Calculated properties

formula, space group, theory, remark, result, measured
BaTiV2O8, P-3m1, r2SCAN meta-GGA, -, mean atomic volume 16 A^3/atom, -
YIn5, Cmmm, r2SCAN meta-GGA, elastically unstable, mass density 7.30 g/cc, -
Sr2FeNbO6 (strontium iron niobate), P2_1/c, r2SCAN+U, -, mh* (∥ b) 1.8 m_e; mh* (12° from a) 1.9 m_e; hole effective mass mh* at 12° from the (001) normal 3.5 m_e, -
Ca3Pt4Ge4, Immm, r2SCAN meta-GGA, -, mean Bader charge on calcium atoms 1.46 e; mean Bader charge on platinum atoms -1.09 e; mean Bader charge on germanium atoms 0.00 e, -
Li4Cr3V3W2O16, P1, r2SCAN+U, -, mean Bader atomic volume of lithium 3.0 Å³; mean Bader atomic volume of chromium 7.7 Å³; mean Bader atomic volume of vanadium 7.9 Å³; mean Bader atomic volume of tungsten 9.9 Å³; mean Bader atomic volume of oxygen 12.9 Å³, -
Pd12Pt3Al, P4/mmm, r2SCAN meta-GGA, -, DOS at the Fermi level 1.40 per eV per atom, -
RbCu3Se2, P-3m1, r2SCAN+rVV10 shifted to the HSE06 gap, -, n∞ 2.32; high-frequency relative permittivity 5.37; n at 589 nm 2.58; long-wavelength birefringence 0.224; Δn(589 nm) 0.454; direct absorption edge (α = 1 μm⁻¹) 2.56 eV, -
ZrFeCoSn, F-43m, r2SCAN meta-GGA, -, mean Bader atomic volume of zirconium 13.7 Å³; mean Bader atomic volume of iron 14.7 Å³; mean Bader atomic volume of cobalt 14.7 Å³; mean Bader atomic volume of tin 19.4 Å³, -
CsMnP4O12, P21, r2SCAN+U, -, Mn quadrupolar coupling constant CQ (absolute value) 40.7 MHz; max. NQR freq. (Mn) 11.9 MHz, -
HoMn2Si2, I4/mmm, r2SCAN meta-GGA, -, Ho 5d partial density of states at the Fermi level per eV per Ho atom 0.30; Mn 3d partial density of states at the Fermi level per eV per Mn atom 0.59; Si 3p partial density of states at the Fermi level per eV per Si atom 0.10, -
WCrSi4, P4/mmm, r2SCAN meta-GGA, -, mean Bader atomic volume of tungsten 14.8 Å³; mean Bader atomic volume of chromium 10.4 Å³; mean Bader atomic volume of silicon 12.6 Å³, -
Cu3TeS4, Pmn2_1, r2SCAN meta-GGA, -, ε2^inter(0.5 eV) 13; ε2^inter(0.75 eV) 4.3; ε2^inter(1 eV) 6.2; ε2^inter(1.25 eV) 18; ε2^inter(1.5 eV) 14; ε2^inter(2 eV) 15, -
Ca2IrPt3Sn4, P-4m2, r2SCAN meta-GGA, -, "free-carrier plasma frequency 4.34 eV; vF,rms 6.71 ×10⁵ m/s; interconnect figure of merit ρλ 18.1 ×10⁻¹⁶ Ω m²; smallest intraband plasma frequency 3.14 eV; maximum plasma frequency 4.83 eV; resistivity–mean free path product along the best axis 14.3 ×10⁻¹⁶ Ω m²", -
Ba3H5Cl, Cmcm, r2SCAN + SOC, -, "bandgap (r2SCAN, SOC included) 2.88 eV", -
W2MnB2, Immm, r2SCAN meta-GGA, -, W 5d partial density of states at the Fermi level per eV per W atom 0.54; Mn 3d partial density of states at the Fermi level per eV per Mn atom 0.94; B 2p partial density of states at the Fermi level per eV per B atom 0.091, -
BaAu11Zn, C2/m, r2SCAN meta-GGA, -, density of states at the Fermi energy including spin-orbit interaction 0.30 per eV per atom, -
tetragonal potassium azide, -, r2SCAN shifted to the HSE06 gap, -, n∞ 1.74; high-frequency relative permittivity 3.01; n at 589 nm 1.77; long-wavelength birefringence 0.415; Δn(589 nm) 0.457; Abbe coefficient 28, "electronic permittivity 2.3, size of the birefringence 0.14 (at 589 nm, approximate value)"
Th2Ni4ZnSi3, P-4m2, r2SCAN meta-GGA, -, ε2^inter(3 eV) 13; ε2^inter(5 eV) 12, -
Au8Ge2Bi, C2/m, r2SCAN meta-GGA, -, "optical dielectric constant (real part, 633 nm) -15; imaginary part of the dielectric function at 633 nm 21", -
BaMg3In3, Pmmn, r2SCAN meta-GGA, -, hyperbolic bandwidth 0.00 eV; mean imaginary part of the interband dielectric function from 800 to 2500 nm 30, -
BiSnSe3, P2_1/m, r2SCAN+rVV10, -, product of resistivity and electron mean free path along the least favourable axis 125 ×10⁻¹⁶ Ω m², -
Ca7CoN6, Pbcn, r2SCAN shifted to the HSE06 gap, -, calculated onset energy in excess of the band gap Eg 0.16 eV; direct absorption edge (α = 10 μm⁻¹) 2.36 eV; absorption coefficient at 589 nm from direct transitions 0.74 per μm; ideal solar cell efficiency for a 0.5 μm thick absorber with direct absorption only 19.8 %, -
CrIr4CuGa2, P4/mmm, r2SCAN meta-GGA, -, Cu quadrupolar coupling constant CQ (absolute value) 3.69 MHz; max. NQR freq. (Cu) 1.85 MHz, -
Cs2LiInP2, Ibam, r2SCAN + SOC, -, VB spin splitting 0.00 meV; linear-in-k valence-band spin-splitting parameter 0.00 eV Å; magnitude of the conduction-band spin splitting 0.00 meV; conduction band spin splitting parameter αc 0.00 eV Å, -
LiBe4P3, R-3m, HSE06 hybrid DFT, -, calculated minimum direct energy gap 2.74 eV; calculated band gap with SOC 1.43 eV, -
ordered SrSe0.8S0.2, I4/mmm, r2SCAN+rVV10, -, me* (∥ ab) 0.39 m_e; effective mass of electrons along the crystallographic c axis 0.42 m_e, -
calcium ferrite-type strontium indate, -, r2SCAN meta-GGA, -, B/G 2.05; longitudinal sound velocity 5.96 km/s; transverse sound velocity 3.24 km/s; average speed of sound 3.62 km/s; ΘD 455 K; minimum lattice thermal conductivity κ_min 1.2 W m-1 K-1, -
DyAsS, Pnma, r2SCAN meta-GGA, -, minimum As–As interatomic distance 2.53 angstrom; Dy–S nearest-neighbor distance 2.79 angstrom, -
ZrPdGa, Pnma, r2SCAN meta-GGA, -, Pd–Ga nearest-neighbor distance 2.60 angstrom; Zr–Pd nearest-neighbor distance 2.79 angstrom, -
SrMoSiO5, C2/c, r2SCAN+U, -, Mo quadrupolar coupling constant CQ (absolute value) 6.88 MHz; max. NQR freq. (Mo) 1.83 MHz; principal component of the electric field gradient at the silicon site 0.64 ×10²¹ V/m²; ηQ(Si) 0.32, -
Cu2Fe3V(PO4)6, P1, r2SCAN+U, -, P–O nearest-neighbor distance 1.50 angstrom; V–O nearest-neighbor distance 1.79 angstrom; Fe–O nearest-neighbor distance 1.90 angstrom; Cu–O nearest-neighbor distance 1.99 angstrom, -
Ti2Mo4Sn3C3, C2/c, r2SCAN meta-GGA, -, DOS at the Fermi level 0.60 per eV per atom, -